| crystal | symmetry | case | method | remark | result |
|---|---|---|---|---|---|
| KRuBi2O6 | R3 | under biaxial strain of -1.2% in the (0001) plane | r2SCAN | - | magnetization M 0.3 Bohr magnetons per atom |
| BaSrBiSbO6 | F-43m | - | vdW-DF-cx | - | average volume per atom 16 Å³/atom |
| FeBr4 | I-42m | - | HSE06+D3(BJ) | - | calculated band gap 0.0 eV |
| MnFe5Tl4 | P4/mmm | on the lattice of MnFe5Al4 | PBEsol | - | calculated band gap 0.0 eV |
| MgScAu | P-62m | - | HSE06 | - | average volume per atom 20 Å³/atom |
| Pb2ZrO2Se2 | I4/mmm | +3% uniaxial strain along [110], other dimensions held | PET-OMAD-S (machine-learned potential) | - | strain energy per atom 11.63 meV per atom; uniaxial normal stress (compression negative) 5.958 GPa |
| Hg3Be2S5 | R3m | -3% uniaxial strain along [0001] | HSE06 | - | calculated band gap 1.3 eV |
| Ru3CuAl4 | Cmmm | - | r²SCAN-L | - | average volume per atom 13 Å³/atom |
| IrMn7 | Fm-3m | - | MVS | doubtful: the cells may be in different spin or electronic states, so their differences needn't come from the stated change | mean density of states in a window of roughly ±0.2 eV centred on E_F 1.304 states/eV per atom; DOS spin polarization near E_F 9.72 %; max. atomic spin moment m_s 1.995 μB |
| RbIrPO6 | P312 | - | MACE-MPA-0 (machine-learned potential) | - | lowest Γ-point phonon frequency excluding acoustic modes (imaginary reported as negative) 53.35 cm⁻¹ |
| RaSb2O6 | P-31m | under biaxial strain of +1.5% in the (0001) plane | PBEsol | - | average volume per atom 17 Å³/atom |
| V6RhGa | Pm-3 | under biaxial strain of -2.25% in the (110) plane | PET-OMAD-S (machine-learned potential) | - | strain energy per atom 12.69 meV per atom; ⟨σ_∥⟩ (tension positive) -7.169 GPa |
| TiPt4S3Se7 | P3m1 | - | rev-vdW-DF2 | - | calculated band gap 0.0 eV |
| NbV2Ge | Ama2 | - | PET-MAD-S 1.6 (machine-learned potential) | - | heat of formation -0.3 eV/atom |
| AgZnTe2 | Cm | - | PET-OMAD-S (machine-learned potential) | - | total energy with respect to the I-42d-ordered phase -11.11 meV per atom |
| HfWTi2Si4 | Pmm2 | at 3 GPa | vdW-DF3-opt2 | - | mean density of states in a window of roughly ±0.2 eV centred on E_F 0.476 states/eV per atom |
| Zr4RuAu | P4/mmm | - | r2SCAN | - | average volume per atom 20 Å³/atom |
| Sr2Ti2O5 | P4/mmm | - | vdW-DF3-opt2 | - | mean density of states in a window of roughly ±0.2 eV centred on E_F 0.414 states/eV per atom |
| Mn2Ni3Ge | P63/mmc | - | r2SCAN | - | heat of formation -0.3 eV/atom |
| Cs3Na6SbAs2O12 | I222 | shear strain of +3% between the [010] and [001] directions | PBEsol | - | electron effective mass m* 0.49 m_e |
| CdBe2S3 | Cc | lattice parameters set to MgBe2S3 values | HSE06+BSE | - | optical reflectivity at a wavelength of 589 nm 19.40 %; refractive index n (λ = 589 nm) 2.574 |
| Fe6CoPt2Ru | P4mm | - | PBEsol | - | heat of formation 0.0 eV/atom |
| V2Fe3Sn3 | Pmmm | - | PBEsol | - | mean density of states in a window of roughly ±0.2 eV centred on E_F 1.089 states/eV per atom; DOS spin polarization near E_F -6.76 %; max. atomic spin moment m_s 2.214 μB |
| Ca3W2N6 | I4/mmm | +2% biaxial strain in the (001) plane, other dimensions held | HSE06 | - | mean density of states in a window of roughly ±0.4 eV centred on E_F 0.050 states/eV per atom |